| Crystal | Space group | Theory | Phonon-limited resistivity at 300 K along the best direction in r2SCAN [μΩ cm] | Ratio of the highest to the lowest resistivity by direction in r2SCAN | Phonon-limited resistivity at 77 K by Ziman's formula in r2SCAN [μΩ cm] | Rise of the phonon-limited resistivity with temperature at 300 K in r2SCAN [% per K] | Drude lifetime of the electrons at 300 K in r2SCAN [fs] | Plasma energy in r2SCAN [eV] |
|---|---|---|---|---|---|---|---|---|
| LaRh | P6_3/mmc | r2SCAN | 21.42 | 1.17 | 4.82 | 0.342 | 22.3 | 3.12 |
| C3Mg2N7Sc2Zr6 | Cmmm | r2SCAN | 29.34 | 1.50 | 2.11 | 0.499 | 14.7 | 3.06 |